Computed values

When molecular O$_{2}$ at an interstitial site in a-In-Zn-O (In:Zn atomic ratio 2:1) is calculated with hybrid DFT (HSE06) (remark: a learned potential made the glass; not checked against measurements, and a related check on crystals missed), the std. dev. of the (0/-2) CTL over sites bordering voids is 0.23 eV, the std. dev. of the (0/-1) CTL over sites bordering voids is 0.30 eV and the std. dev. of the (-1/-2) CTL over sites bordering voids is 0.37 eV.

When an interstitial O2 molecule in amorphous In-Ga-Zn oxide (In:Ga:Zn = 5:1:3) is calculated with HISS (remark: a learned potential made the glass; not checked against measurements, and a related check on crystals missed), the std. dev. of the (0/-1) CTL over sites bordering voids is 0.35 eV and the std. dev. of the (-1/-2) CTL over sites bordering voids is 0.37 eV.

We ran DD-PBE0 on (O$_{2}$)_i in amorphous In–Ga–Zn–O (In:Ga:Zn = 2:1:1) (remark: a learned potential made the glass; not checked against measurements, and a related check on crystals missed) and found that its std. dev. of the (0/-2) CTL over sites bordering voids is 0.29 eV, its std. dev. of the (0/-1) CTL over sites bordering voids is 0.34 eV and its std. dev. of the (-1/-2) CTL over sites bordering voids is 0.39 eV.